DFT results

Formula  Case  Theory  Remark  Result
neutral aqueous hydrolysis of Zr(OH)F₂–OZr(OH)₃ (a cluster mimicking ZrO₂) at the Zr–O bond  neat H₂O, hydrolytic route, 3 added explicit H₂O  ωB97M-V/C-PCM//B3LYP-D4  this method missed its lab check; includes the metal's uptake of water; the metal may hold too few waters; forms with a further bridge, which can be much lower, were left out  Gibbs free energy of association of the separated reactants into the reactant complex at 25 °C -156.8 kJ/mol; Gibbs free energy of activation for Zr–O bond cleavage at 25 °C relative to the separated reactants -96.3 kJ/mol; free energy of the product complex with respect to the isolated reactants at 25 °C -117.4 kJ/mol
Ir(C5H7O2)3 adsorbed on the (100) facet of Ir  acac: acetylacetonate  rev-vdW-DF2  -  shortest adsorbate-to-substrate C–Ir bond distance 2.10 Å; shortest adsorbate-to-substrate O–Ir bond distance 2.19 Å; largest C-C bond length inside the adsorbate 1.52 Å; max. Ir-O bond length (adsorbate) 2.02 Å; max. C-O bond length (adsorbate) 1.42 Å
alpha-quartz GeO₂  yttrium–silicon complex (Y_Ge–Si_Ge), C1 geometry, q = -1  RPBE at r2SCAN's lattice  the structure may be metastable in r2SCAN  average distance between the defect Si atom and 3 neighboring O atoms 1.638 Å
NH₂ adsorbed on the MeCp-precovered Rh(211) surface (1.7 MeCp/nm²)  A = 1.78 nm²  r2SCAN+rVV10//rev-vdW-DF2  the same calculation in rev-vdW-DF2 missed its lab check on clean surfaces; the layer has a lower arrangement that the search missed; the slab's lower magnetic state isn't used; the clean surface's cell may differ in width  change in adsorption energy relative to the clean surface (positive = weaker binding) 0.07 eV
Si-site Cl substitution at the coincidence interface joining tetragonal MoSi₂(110) to N-terminated wurtzite AlN(0001̄)  1 solute per 0.71 nm², 4:9 surface unit cell match, twist angle 0.1°, AlN strain -2.8% and -3.1%  DFT-r2SCAN  not checked against measurements; an idealized interface, with no sites tried inside the AlN; the conductor would break within itself first; the fracture surfaces are metastable  E_seg,FS (substitutional site in bulk MoSi₂, solute on the MoSi₂ fracture surface, negative if favourable) -6.40 eV
reaction HCOOH* → HCO* + OH* on Ru(101̄5) precovered with 1.8 acac per nm²  1.69 nm² cell, acac: acetylacetonate  optB88-vdW//rev-vdW-DF2  the same calculation in rev-vdW-DF2 missed its lab check on clean surfaces' barriers  transition-state energy relative to the adsorbed reactant 0.43 eV; reverse activation barrier from the separately adsorbed products 1.38 eV
isolated Ga atom dissolved in a-SiOₓ of composition x = 1.75  charge state 0, ground-state site in each structural model, averaged over models  DFT-r2SCAN  not checked against measurements; the glass is a bond-switching model  E_sol (ref. bulk Ga) 2.22 eV; solution energy with a gas-phase Ga atom as reference -0.62 eV
(Na, Y) co-doped layered hexagonal ZnO with 16.7% Na and 16.7% Y on the cation sites, layers held flat  unstressed, disorder represented by a single Zn₃₂Na₈Y₈O₄₈ quasirandom cell  DFT-PBEsol  not checked against measurements  lattice parameter a 3.549 Å; c 4.566 Å